Simulation summary

When an ordered monolayer of the phosphonic acid C4H11O3P (R-PO(OH)2 → RPO3H* + H*, R = butyl, H* on a surface anion) on bare rutile TiO<sub>2</sub>(110) is calculated with BEEF-vdW on rev-vdW-DF2 geometries (remark: not checked against measurements; sensitive to the slab's thickness; a small difference, which magnifies errors; at one density or more, not every molecule is bonded to the surface; at one density or more, protons moved, so the layer isn't quite the equation's product), the ΔE<sub>rxn</sub> per additional molecule for a coverage change from 3.49 to 5.23 nm⁻² (exothermic if negative) is -0.6 eV.
When a substrate-free layer, 1.19 nm thick, parallel to the (0001) plane of cobalt metal (Co) in P6<sub>3</sub>/mmc, no. 194 (6 atomic layers, with 9.6 F atoms/nm² adsorbed in an ordered layer on the top face) is calculated with RPBE on rescaled PBEsol geometries, the electronic density of states D(E<sub>F</sub>) per atom of the conducting material is 0.927 states/(eV atom).
When a freestanding 0.78-nm-diameter nanowire oriented along the [100] direction of trimolybdenum silicide (Mo<sub>3</sub>Si) in Pm-3n, no. 223 (16 atoms per repeat, as Mo12Si4, 300 K, current along the wire) is calculated with PBEsol on rescaled r2SCAN geometries (remark: not checked against measurements), the ballistic Landauer conductance is 6.67 G₀, the specific ballistic conductance G<sub>b</sub>/A is 1.09 ×10¹⁵ S/m², the ballistic conductance per unit area relative to bulk is 1.35, the conductivity ratio σ/σ<sub>bulk</sub> assuming equal, constant relaxation times is 0.717 and the percentage of ballistic conductance carried by majority-spin electrons is 44 %.
We ran HSE06//r2SCAN+rVV10 on one Pd atom on an otherwise adsorbate-free monoclinic ZrO<sub>2</sub>(-111) slab (remark: the same calculation in r2SCAN+rVV10 missed its lab check on barriers) and found that its ΔE<sub>hop</sub>, easy direction is 0.393 eV and its activation energy for adatom hopping in the second easiest direction is 0.397 eV.
We ran DFT-HSE06 on fluorine incorporated in place of oxygen in a low-density amorphous InGaZnO<sub>4</sub> network (mass density 5.24 g/cm³) (mean over sites) (remark: a learned potential made the glass; not checked against measurements; a lower hop is often missed; one hop doesn't show how mobile it is) and found that its smallest single-hop migration energy barrier for F at charge +1 is 1.28 eV.
When the isolated In adatom on Ag(111) at an A step (square microfacet) is calculated with DFT-PBEsol (remark: the same calculation in r2SCAN+rVV10 missed its lab check on metal adatoms), the adsorption energy of the adatom attached to the step from the lower terrace, free-atom reference (negative = bound) is -3.170 eV.
When a Ta atom (in C8H23N4Ta; bonded to 4 N, and to O of the surface) of the adsorbed product of the step O-Ta(NMe2)4* + H → O-Ta(NMe2)3(NMeCH2)* + H2 (earlier: Ta(NMe2)5 binds at O-H and loses NMe2 as HNMe2) on hydroxylated α-cristobalite SiO<sub>2</sub>(101) (single silanols, 4.9 OH/nm²) (coverage 0.61 per nm²) is calculated with r2SCAN ΔSCF on r2SCAN+rVV10 geometries (remark: its lab check passed, but had no case like this; its calibration, in a metal, may not carry over; the product may have lower forms; less sure for a transition metal in a compound), the Ta 4f7/2 BE (vs. E<sub>vac</sub> of the adsorbate-free surface, one-point calibration to experiment) is 29.78 eV.
When Mn substituted on the Al site at the Al<sub>3</sub>Sc (L1₂) Σ3 (112)[1-10] symmetric tilt boundary (0.61 solute atoms per nm²) is calculated with PBEsol + Landauer transport (remark: the same calculation in r2SCAN missed its lab check on pure metals' clean boundaries; what a magnetic solute adds depends strongly on the functional; may not be converged), the spin-up RA product is 3.69 fΩ m² and the spin-down resistance-area product is 3.56 fΩ m².
When Mn at the Σ19 (331)[1-10] symmetric tilt grain boundary in fcc Cu (substituting for Cu, 0.9 solute atoms per nm²) is calculated with DFT (LDA), the magnetic moment of the Mn impurity is 3.52 Bohr magnetons.
We ran ωB97X-D3(BJ) on the gas-phase CpH elimination CpRh(CO)2 + CH<sub>3</sub>OH → Rh(CH<sub>3</sub>O)(CO)<sub>2</sub> + HCp and found that its reaction entropy ΔS<sub>r</sub> (298 K, 1 bar) is 20.3 J/(mol K).
We ran DFT-HSE06 on Ga on As's site next to Te on As's site in zinc-blende GaAs in F-43m (in its lowest form at each charge) (remark: the spin is unsure; it may have changed its form) and found that its E<sub>v</sub>-referenced +1/0 charge-state transition energy at -2% biaxial strain in the (001) plane, most favourable orientation is 0.222 eV.
We ran DFT-HSE06 on a Ga vacancy near the SiO<sub>2</sub> interface on both polar faces of GaN (3.3 Å into the GaN from interface 1, the Ga face, (0001), of GaN against SiO2, at a site bonded to 4 N) (remark: one site in one model) and found that its net spin moment, q = -1 is 2 Bohr magnetons, its closest N–N distance across the vacancy at charge -1 is 3.45 Å and its max. Hirshfeld spin per atom (N, q = -1) is 0.76 Bohr magnetons.
We ran r2SCAN+rVV10 on the reaction Se-Se + HCl → Se-Cl + H-Se of one molecule with one Se-Se bond in GeSe<sub>2</sub> with an amorphous structure (at one 2.34 Å bond picked for a low transition state and for a low product, with the attacked Se bonded to 1 Se and 1 Ge, and the leaving Se to 1 Se and 1 Ge at an angle of 101° to the bond) (remark: a learned potential made the glass; other bonds change too; the highest of 2 saddles; the attacked bond doesn't fully break; counted from a lower form of the glass) and found that its ΔE<sub>ZPE</sub> at the TS (vs. free gas + empty glass) is -0.02 eV.
When Ag incorporated on the Si sublattice in 4H-carborundum in P6<sub>3</sub>mc, no. 186 (4H polytype, charge -2, spin 1/2, on the hexagonal site of Si, about C1 symmetry, nucleus: Si with 4 C at 1.84 to 1.90 Å, 1.84 Å from the atom with the most spin) is calculated with DFT-HSE06 (remark: rough, as it's sensitive to the k-mesh; the isotropic part lacks core polarization), the smallest-magnitude principal value of the ²⁹Si hyperfine tensor is 20.6 MHz, the ²⁹Si hyperfine parameter A<sub>2</sub> (principal values ordered by magnitude) is 22.5 MHz and the largest-magnitude principal value of the ²⁹Si hyperfine tensor is 23.1 MHz.
When Mo on Zn's site in MgZn3Se4 in P-43m (an ordered alloy) is calculated with DD-RSH-CAM, the d<sub>min</sub>(Mo–Se), q = -1 is 2.62 Å and the off-center distance of the Mo dopant, charge state -1 is 0.03 Å.
We ran RPBE//r2SCAN+rVV10 on the reaction Mg* + F* + CH3SH(g) → Mg(SCH3)* + HF(g) at a top Mg atom (originally bonded to 5 F) on (110) surface of MgF<sub>2</sub> (1.58 nm² cell) (remark: not checked against measurements) and found that its reaction energy of the ligand's uptake is 1.56 eV.
When the ligand transfer F* + Si(CH3)4 → CH3* + SiF(CH3)3, which hands CH3 to a top Sn atom (originally bonded to 5 O and 1 F) on fluorinated rutile SnO<sub>2</sub>(110) (9.3 F/nm²) (1.29 nm² cell) is calculated with HSE06-D3(BJ)//r2SCAN+rVV10 (remark: r2SCAN+rVV10 missed its lab check on barriers; a higher saddle may lie on the way; a lower path may exist; sensitive to the slab's thickness; the product has a lower form), the overall barrier including desorption (largest rise from any state to a later one) is 1.49 eV.
When a Si dangling bond (backed by three N) with added F near the interface of Si3N4 on the polar faces of GaN (5.1 Å into the amorphous Si3N4 from interface 2, the N face, (000-1), of GaN against Si3N4) is calculated with DFT-r2SCAN (remark: one site in one model; the site was built around H, so may be tight; a lower structure may be missing; not checked against measurements), the F binding energy at fixed charge state q = 0 (free-atom reference, positive = bound) is 6.69 eV, the E<sub>b</sub> vs. free F atom (E<sub>F</sub> = E<sub>V</sub> of GaN, positive when bound) is 5.71 eV, the binding energy relative to an isolated F atom with the Fermi level at midgap of GaN (positive = bound) is 6.69 eV and the energy cost of removing the bound F as a free atom with E<sub>F</sub> at the conduction band edge of GaN is 6.69 eV.
When substitutional Ga on the Si site near the interface of Si<sub>3</sub>N<sub>4</sub> on the polar faces of Al<sub>0.25</sub>Ga<sub>0.75</sub>N (0.8 Å into the amorphous Si3N4 from interface 2, the N face, (000-1), of Al0.25Ga0.75N against Si3N4, at a site bonded to 4 N) is calculated with TASK (remark: one site in one model; shallow levels aren't counted), the preferred charge state in the p-type limit (Fermi level at the Al<sub>0.25</sub>Ga<sub>0.75</sub>N VBM) is 0.00 e and the lowest-energy charge state with the Fermi level at the Al<sub>0.25</sub>Ga<sub>0.75</sub>N CBM is -1 e.
When Mg/Hf co-substituted wurtzite GaN with cation-site fractions of 8.33% Mg and 8.33% Hf ((0001) film at +2% biaxial strain, one quasi-random Ga40Mg4Hf4N48 cell, uniform polarization reversal through the layered hexagonal structure) is calculated with DFT (LDA) (remark: not checked against measurements), the polarization switching barrier is 338.5 meV per formula unit, the ΔE between final and initial polarization states, E<sub>final</sub> − E<sub>initial</sub>, with dopants kept on their original sites is 2.0 meV per formula unit and the P<sub>s</sub> = ΔP/2 along the c axis is 119.9 μC cm⁻².
When antipolar o-Hf<sub>0.5</sub>Zr<sub>0.5</sub>O<sub>2</sub> (Pbca) with 6.25% Pr cation substitution compensated by 1.56% vacancies on the O sublattice (stress-free, one quasi-random Hf15Zr15Pr2O63 cell) is calculated with DFT-r2SCAN (remark: not checked against measurements), the shortest pseudocubic lattice parameter is 5.053 Å, the median of the three pseudocubic lattice parameters is 5.121 Å and the longest cell edge in the pseudocubic setting is 5.276 Å.
When germanium(II) telluride (GeTe) in R3m, no. 160 (polar rhombohedral structure, in uniaxial strain normal to (11-20), lateral lattice held) is calculated with DFT-r2SCAN (remark: past the first instability in r2SCAN), the in-plane normal stress component parallel to [1-100] at the stress maximum (positive if tensile) is 3.20 GPa, the tension-positive in-plane direct stress at right angles to [1-100] at the highest stress reached is 0.95 GPa, the min. Ge-Te distance at max. stress (neighbors defined at zero strain) is 2.77 Å and the largest separation of initially neighbouring germanium and tellurium atoms at the highest stress reached is 3.84 Å.
We ran PBEsol on HSE06 geometries on Y incorporated on the Ge sublattice in α-quartz germanium(IV) oxide in P3<sub>1</sub>21, no. 152 (charge +2, spin 3/2, about C1 symmetry, nucleus: Y with 7 O at 1.98 to 2.81 Å, part of the defect, 3.3 Å from the atom with the most spin) (remark: a lower, rearranged state exists; a state with opposed spins is lower; the ground state is unsure) and found that its N↑ − N↓ in the atom's Voronoi cell is -0.017 electrons.
We ran DFT-r2SCAN on the As-As pair (As on Si's site) in NiSi in Pnma (MnP type structure, 96-site supercell) and found that its As–As distance in the lowest-energy configuration found is 3.19 Å.
We ran DFT-r2SCAN on Co at the Σ3 (111)[1-10] symmetric tilt grain boundary in fcc Ir (most stable site, one solute atom per 0.77 nm²) and found that its nearest Ir neighbour distance from the Co solute is 2.70 Å, its Bader charge of the cobalt solute is 0.60 e, its atomic magnetic moment of the Co solute, Hirshfeld partitioning is 2.04 Bohr magnetons and its Voronoi volume of the Co solute is 13.9 Å3.
When a Ga atom (bonded to 5 O; 3.80 Å from the defect) at an O vacancy with one H 2.9 Å away (charge -1; as H on metal; the missing O was bonded to 1 In, 1 Ga and 2 Zn; the metals nearest to the vacant site are Ga at 1.7 Å, In at 1.9 Å, Zn at 2.2 Å, Zn at 2.3 Å and In at 3.6 Å) in amorphous In-Ga-Zn oxide (In:Ga:Zn = 3:2:1) is calculated with LAK on r2SCAN geometries (remark: such values missed their lab check; a learned potential made the glass; it may ionize in a larger cell; metals trap two of the electrons, and in HSE06 such forms are almost never as stable as charge +1), the C_Q(⁷¹Ga) is 10.5 MHz.
When an In atom (bonded to 5 O at 2.05 to 2.25 Å) in amorphous In-Zn oxide (In:Zn = 2:1) (defect-free, quenched sample 7) is calculated with HSE06 on r2SCAN geometries (remark: such values missed their lab check, which had only other elements; a learned potential made the glass), the ¹¹⁵In quadrupolar coupling constant C_Q is -209 MHz.
We ran binary-encounter-Bethe (BEB) theory on Hartree-Fock orbitals with an ωB97M-V threshold on gaseous Ga(SiCl3)Cl2 (name: dichloro(trichlorosilyl)gallium) (remark: this method missed its lab check) and found that its maximum total electron-impact ionization cross section is 19.5 Å².
We ran DFT-r2SCAN on an In atom (bonded to 6 O; 3.31 Å from the defect) at interstitial H (charge -1; as a hydroxyl; nearest metals In at 2.5 Å, In at 2.6 Å, In at 2.8 Å, In at 2.9 Å and In at 3.3 Å) in glassy In<sub>2</sub>O<sub>3</sub> (remark: not checked against measurements; a learned potential made the glass; it may ionize in a larger cell; metals trap two of the electrons, and in HSE06 such forms are almost never as stable as charge +1; without the cell's charged background, about 0.2 eV higher per unit of positive charge; with the core hole its sign may differ) and found that its In 1s XPS binding energy shift (initial-state approximation) referenced to the mean of all In sites in the defect-free film is -0.32 eV and its ΔE<sub>B</sub>(In 1s, initial state) with respect to the same site in the defect-free cell is -0.16 eV.
We ran DFT-r2SCAN on Ir diffusing by the vacancy mechanism in hafnium(III) nitride (HfN) in Fm-3m, no. 225 (on N's site, paired with a vacancy of N) and found that its Bader charge on Ir at the saddle point is -2.25 e, its magnetic moment of Ir at the transition state is 0 Bohr magnetons, its relaxation volume ΔV<sub>rel</sub> at the transition state is 25.0 Å3 and its shortest Ir-Hf interatomic distance at the saddle point is 2.43 Å.
We ran rev-vdW-DF2 on the TS for inward diffusion of H at Si-terminated TaSi<sub>2</sub>(10-12) (the most weakly bound atom of an adsorbed layer of 9.8 H atoms/nm² (10 per cell), with the others left on the surface, between its most stable site up to 2.15 Å deep and that 2.15 to 4.3 Å deep) (remark: the saddle leads to a state with another adatom moved) and found that its frozen-host vibration frequency of the hydrogen atom for the softer of its two modes transverse to the path is 958 cm^-1 and its H vibrational frequency (higher of two transverse modes, frozen lattice) is 1579 cm^-1.
When brittle cleavage parallel to the (0001) crystallographic plane of gallium monoselenide (GaSe) in P6<sub>3</sub>/mmc, no. 194 (β-GaS-type structure, cut between atomic planes 3.31 Å apart, with Se outermost on both sides) is calculated with r2SCAN+rVV10 (remark: not checked against measurements), the work of cleavage into two relaxed (1×1) surfaces is 0.243 J/m2, the rigid W<sub>sep</sub> (both faces together, unrelaxed) is 0.243 J/m2, the maximum traction under rigid separation is 1.14 GPa and the opening displacement at peak traction is 0.8 Å.